{"compound": "tetragonal Ru1 Sb2 U1", "space_group": "P4/nmm", "method": "r2SCAN meta-GGA", "U 6d partial density of states at the Fermi level per eV per U atom": 0.37, "U 5f partial density of states at the Fermi level per eV per U atom": 1.26, "Ru 4d partial density of states at the Fermi level per eV per Ru atom": 0.52, "Sb 5s partial density of states at the Fermi level per eV per Sb atom": 0.019, "Sb 5p partial density of states at the Fermi level per eV per Sb atom": 0.23}
{"compound": "C10H18N8O14U", "space_group": "P-1", "method": "HSE06 hybrid DFT", "computed bandgap energy [eV]": 3.65}